DFT results

CaMgLa2 in P4mm, (110) surface, 13.0 Å film by hybrid DFT (HSE06) (remark: doubtful: it includes the strain energy of another functional's geometry) => surface energy σ 0.6 J/m^2
RuSe2 in Pa-3, (001) surface, 6.0 Å film by DFT (r2SCAN) => surface energy σ 1.0 J/m^2
Mo2VO6(001) surface in P4_2/mnm, #136, t_film = 8.3 Å by BEEF-vdW (remark: doubtful: it includes the strain energy of another functional's geometry) => surface energy σ 1.2 J/m^2
AgGaTe2 in R3m, (11-20) surface, 11.1 Å film by hybrid DFT (HSE06) (remark: doubtful: it includes the strain energy of another functional's geometry) => surface energy σ 0.1 J/m^2